tetragonal MnAu (space group P4/mmm) | LDA+SOC | density of states within about 0.4 eV of the Fermi energy 0.682 states/eV per atom | largest atomic spin magnetic moment 3.716 Bohr magnetons | largest absolute orbital contribution to an atom's magnetic moment 0.017 Bohr magnetons; vs experimental value: ordered moment = 4.6 μB (CsCl type, tetragonally distorted at room temperature, for Mn, extrapolated to 0 K)
RbPbSbCl6 (space group P312) | DFT-PBEsol | mean atomic volume 35.1 Å³/atom
orthorhombic V₆AlSn (space group Amm2) | DFT-PBEsol | mean atomic volume 14.2 Å³/atom
orthorhombic RhAl₃ (space group Cmcm) | DFT-PBEsol | ρ(300 K) 12.7 μΩ cm